Compound & Symmetry & Functional & Remark & Result \\
\hline
cubic AgI(111)B/rhombohedral Al$_{2}$O$_{3}$(0001) junction & - & r²SCAN+rVV10 & - & work of separation 0.640 J/m²; shortest distance across 2.40 Å; interface dipole -0.352 eV \\
ZrCuSiP & P4/nmm, tetragonal & r2SCAN & - & work of adhesion to Zn(0001) by r2SCAN 1.20 J/m²; energy of the interface with Zn(0001) by r2SCAN 0.71 J/m²; wetting ratio with Zn(0001) by r2SCAN 1.542 \\
B20 CoSi & - & r2SCAN & - & volume 10.5 Å³ per atom \\
tetragonal ScVO$_{4}$(100)/orthorhombic CaSO$_{4}$(100) junction & - & r²SCAN+rVV10 with HSE06 band edges & - & valence offset (film less substrate) 0.511 eV; conduction offset (film less substrate) -3.57 eV \\
Im-3m Ta(100) on Pnma Ba3GeO(010) & - & r²SCAN+rVV10 & this method failed a lab check: work of separation & work of separation 1.37 J/m² \\
cubic HfRu(111)/hexagonal TlInS$_{2}$(0001) junction & - & r²SCAN+rVV10 & this method failed a lab check: work of separation & work of separation 1.44 J/m² \\
orthorhombic PdSe$_{2}$(001)/monoclinic SrAl$_{4}$O$_{7}$(100) junction & - & r²SCAN+rVV10 & - & work of separation 0.385 J/m²; shortest distance across 2.96 Å; interface dipole 0.0892 eV \\
cubic TiIr$_{3}$(110)/cubic Co$_{2}$FeAl(110) junction & - & r²SCAN+rVV10 & - & work of separation 4.98 J/m²; shortest distance across 2.47 Å; contact potential -0.108 eV \\
orthorhombic FeSi$_{2}$ & - & r2SCAN & - & smallest cell that fits Si(111) within 2% 154 Å²; strain at the best simple match to Si(111) 6.9 % \\
Pmmn RuB2(110) on P63mc InN(11-20) & - & r²SCAN+rVV10 & - & shortest distance across 1.49 Å; interface dipole 0.663 eV \\
cubic CuAu$_{3}$(111)/monoclinic SnNb$_{2}$O$_{6}$(100) junction & - & r²SCAN+rVV10 & - & shortest distance across 2.72 Å; interface dipole 1.11 eV \\
cubic Ag(111)/orthorhombic BiVO$_{4}$(001) junction & - & r²SCAN+rVV10 & this method failed a lab check: work of separation & work of separation 0.687 J/m² \\